Calculated properties

Task: estimate the WC result for FePd₂Cu (I4/mmm, tetragonal) (two-up, two-down spin sequence).
Answer: net magnetic moment 0.00 μB/atom

Q: What does mBEEF give for MgYPd₄SnPb (C2/m, monoclinic) (pressurized to 10 GPa)?
A: The computed band gap is 0.00 eV.

Task: estimate the r²SCAN result for Zr₂WTi₂C₅ (R-3m, rhombohedral) (R-3m chemical order, 25% hetero-pairs).
Answer: density of states within about 0.4 eV of the Fermi level 0.228 states/eV per atom and energy relative to the R-3m order with 0% unlike pairs 6.011 meV/atom

Task: estimate the GW (G₀W₀@PBEsol) result for SrSc₂HfO₆ (P4/mmm, tetragonal).
Answer: computed smallest direct gap 2.835 eV

Q: What does HISS give for Sr₂UCu₂S₅ (C2/m, monoclinic) (+1% uniaxial strain parallel to [001])?
A: The largest spin moment on one atom is 1.879 μB.

Q: What does PET-OMAD-S (machine-learned potential) give for Zr₂ScFe₂Cu (I4mm, tetragonal) (+3.6% isotropic strain within the (110) plane)?
A: The volume is 16.3 Å³/atom.

Q: What does GGA-PBEsol give for Mg₈SSe₇ (P3m1, trigonal)?
A: The formation energy is -1.24 eV/atom.

Q: What does r²SCAN give for Ca₂WInO₆ (Fm-3m, cubic)?
A: The volume is 13.1 Å³/atom.